Calculated properties

| Formula | Symmetry | Case | Theory | Remark | Result |
|---|---|---|---|---|---|
| SrCuBi | P-6m2 | Te substituting for Bi, 1 in 8 | PET-MAD-S 1.6 (machine-learned potential) | - | substitution energy -0.99 eV |
| ClFeMoO4 | No. 129 | two-dimensional crystal, N = 2 layers | r2SCAN+rVV10 | not the ground state | maximum local spin moment 4.042 Bohr magnetons |
| Hf2InC | R3m | (11-20) surface, 6.6 Å film | r2SCAN meta-GGA | - | electron work function 3.50 eV |
| As3S6Sc | No. 11 | O_S center (site 2 of 6), site fraction 1/24 | r2SCAN+D3(BJ) | - | calculated maximum bandgap in the neighbourhood of the Fermi energy 0.834 eV; calculated highest occupied to lowest unoccupied eigenvalue gap 0.834 eV |
| C3Hf2Nb | No. 164 | Sc_Nb center, site fraction 1/4 | MACE-MPA-0 (machine-learned potential) | - | substitution energy 0.01 eV |
| CaPd4Au8 | C2/m | neutral Au vacancy (10-fold site), 26-atom cell | DFT (PBEsol) | - | density of states N(E) averaged over approximately E_F ± 0.4 eV 0.424 states/eV per atom |
| CdI2-type HfSe2 | - | two-dimensional crystal, N = 4 layers | r2SCAN+D3(BJ) | - | cleavage energy E_cl 0.37 J/m² |
| GePtSc(001) slab | No. 62 | thickness t = 14.8 Å | DFT (PBEsol) | - | surface formation energy 1.86 J/m² |
| La5Ag4 | C2/m | - | DFT (PBEsol) | without LO-TO splitting | top zone-centre optical mode 140 cm^-1 |
| Sc2S | P4/nmm | (101) surface, 10.1 Å film | r2SCAN meta-GGA | - | surface formation energy 1.37 J/m² |
| C4Mo3Nb | No. 42 | - | DFT (PBEsol) | - | density of states N(E) averaged over approximately E_F ± 0.4 eV 0.389 states/eV per atom |
| CoPd3Si4 | No. 6 | Au_Co center, site fraction 1/4 | DFT-LDA | - | density of states N(E) averaged over approximately E_F ± 0.4 eV 0.288 states/eV per atom |
| La2Hf3O9 | I23 | V substituting for Hf, 1 in 6 | RS-DDH | - | calculated highest occupied to lowest unoccupied eigenvalue gap 3.602 eV; total magnetization of the cell 1 Bohr magnetons; maximum local spin moment 0.961 Bohr magnetons |
| EuFO | No. 166 | - | WC | - | total magnetic moment per atom 2.00 μB per atom |
| Mo3Sb | Pm-3n | - | r2SCAN meta-GGA | - | enthalpy of formation 0.11 eV atom⁻¹ |
| N4NbTa2Zr(11-20) slab | No. 187 | thickness t = 4.5 Å | DFT (PBEsol) | - | electron work function 4.01 eV |